Calculated properties

1. CaCu5-type LaCo5 (space group P6/mmm): r²SCAN with spin–orbit coupling orbital moments (spins along c, La) -0.022 μB, orbital moments (spins along a, La) -0.012 μB
2. Br6 Mn2 V1 (space group C2/m): r²SCAN+U+rVV10 electron mass (along b) 0.66 m_e
3. Cl4 Cs1 O1 V1 (space group C2): r²SCAN with spin–orbit coupling valence spin splitting 1 meV, conduction spin splitting 0.00 meV
4. Ba1 F6 Ru1 (space group R-3m): DFT-r2SCAN electron mass (in the ab plane) 47 m_e, electron mass (along c) 25 m_e
5. Mo1 Nb1 W1 (space group C2/m): DFT-r2SCAN plasma frequency 7.12 eV, rms Fermi velocity 8.33 ×10⁵ m/s, resistivity times mean free path 8.44 ×10⁻¹⁶ Ω m², lowest plasma frequency 7.03 eV, highest plasma frequency 7.26 eV, resistivity times mean free path along best axis 8.29 ×10⁻¹⁶ Ω m²
6. C14H10O2 (space group P-1): r²SCAN+rVV10 distance to the next valence band 0.12 eV
7. Fe1 Ge1 W1 (space group F-43m): DFT-r2SCAN bulk over shear modulus 1.97, longitudinal sound speed 5.76 km/s, transverse sound speed 3.16 km/s, mean sound speed 3.53 km/s, Debye temperature 430 K, minimum lattice thermal conductivity 1.1 W/(m K)
8. Ce1 O6 Pu2 (space group P-3m1): r²SCAN+U mean Bader charge (Ce) 2.42 e, mean Bader charge (Pu) 2.52 e, mean Bader charge (O) -1.24 e